Calculations on ScSnTe [P4/nmm, tetragonal] ((001)-plane biaxial strain: +1%, cell clamped out of plane) with PBEsol yield a mean nearest-neighbour (NN) spacing of 2.977 Å, a minimum distance from Te to its nearest neighbors of 3.019 Å and a longest Te–neighbour distance in the first coordination sphere of 3.068 Å.
Calculations on Pd$_2$Ni [I4/mmm, tetragonal] (uniaxial strain ∥ [001]: +3%, transverse dimensions constant) with BLYP yield a DOS within ~0.2 eV of E$_F$ of 1.479 states/eV per atom, an average band velocity magnitude at E$_F$ of 2.819 10⁵ m/s, a spin polarisation near the Fermi level of -70.91 % and a largest on-site spin moment of 0.838 μB.
Calculations on Cd6ZrO8 [Fm-3m] with HSE06 yield a theoretical energy band gap of 1.58 eV.
With TPSSh, we obtain for Ag$_2$HgSnS$_2$TeSe [P1, triclinic] a theoretical energy band gap of 0.38 eV.
With HLE16, we obtain for Br6InLi2Rb [R-3, rhombohedral] an average high-frequency dielectric constant of 2.459, a polarization-averaged long-wavelength refractive index of 1.568 and a birefringence n$_∥$ − n$_⊥$ relative to the optic axis of -0.115.
With HSEsol, we obtain for RuRh [Pmma, orthorhombic] a theoretical energy band gap of 0.00 eV.
Calculations on ReMo$_2$S$_5$Te [Cm, monoclinic] with r2SCAN+D3(BJ) yield a heat of formation of -0.73 eV/atom.
With PBEsol, we obtain for BaCa2Mg [Fm-3m] a frequency of the lowest Γ-point optical mode (negative values denote imaginary frequencies) of 104.4 cm⁻¹ and a conduction-electron mean free path at 300 K of 8.742 nm.
With PET-OMAD-S (machine-learned potential), we obtain for TaRuAs [F$\bar{4}$3m, cubic] a volume per atom of 17.2 Å^3/atom.
Calculations on BaAuGaGe2 [I-4m2] with r2SCAN+SOC yield a DOS within ~0.2 eV of E$_F$ of 0.259 states/eV per atom.
With r²SCAN, we obtain for LaLuScMg$_3$ [I4/mmm, tetragonal] a volume per atom of 26.7 Å^3/atom.
Calculations on Cu2HgZrSe2Te2 [Fmm2] with PBEsol yield a heat of formation of -0.35 eV/atom.
With B3LYP, we obtain for ordered CdS$_{0.8}$Se$_{0.2}$ [R3m, rhombohedral] (at a pressure of 8 GPa) a volume per atom of 24.3 Å^3/atom.
With PET-OMAD-S (machine-learned potential), we obtain for ordered Mg$_{0.5}$Zn$_{0.5}$O [P4/nmm, tetragonal] (+3% [100] uniaxial strain) a volume per atom of 9.7 Å^3/atom.
With PBEsol, we obtain for TaTe4 [P4/mcc] (remark: without LO-TO splitting) a maximum zone-center phonon frequency (no LO-TO splitting) of 182 cm⁻¹.
Calculations on geikielite (magnesium titanate) [R$\bar{3}$, rhombohedral] (+3% (11$\bar{2}$0) biaxial strain) with r2SCAN+D3(BJ)-ATM yield a theoretical minimum vertical band gap of 3.878 eV. Experimentally, unstrained MgTiO3 (R-3) has a band gap of 3.7 eV (298 K).
With TPSSh, we obtain for magnesium boron nitride [P4/mmm, tetragonal] ((001)-plane biaxial strain: +2%, cell clamped out of plane) a theoretical energy band gap of 0.77 eV.
Calculations on 27R-SiC [R3m] (-0.8% biaxial strain in the (0001) plane) with r²SCAN yield a strain energy per atom of 2.633 meV/atom and an average of the two in-plane principal stresses (tension taken as positive) of -5.182 GPa.
Calculations on MgIrGa [I4mm, tetragonal] with r²SCAN yield a unit-cell parameter a of 3.163 Å, a lattice parameter c of 9.072 Å, a crystallographic density D$_x$ of 10.47 g cm⁻³, a mean nearest-neighbour (NN) spacing of 2.633 Å and a minimum distance from Ga to its nearest neighbors of 2.581 Å.
Calculations on calcium ferrate(VI) [I4$_1$/a, tetragonal] with r2SCANh yield a theoretical minimum vertical band gap of 2.573 eV and a largest on-site spin moment of 1.399 μB.
With HSE06, we obtain for NaBeSb [P4/nmm, tetragonal] (keeping the NaBeAs lattice) a theoretical energy band gap of 0.84 eV.
Calculations on CsMgAgSe$_2$ [Cmme, orthorhombic] (keeping the CsMgAgS$_2$ lattice) with HSE06 yield a theoretical energy band gap of 2.98 eV.
With vdW-DF2, we obtain for YAgSe$_2$ [P2$_1$2$_1$2$_1$, orthorhombic] a heat of formation of -1.28 eV/atom.
Calculations on La$_3$AlO [Pm$\bar{3}$m, cubic] (keeping the La$_3$SnO lattice) with r²SCAN yield a λ of 0.298 and a conduction-electron mean free path at 300 K of 8.287 nm.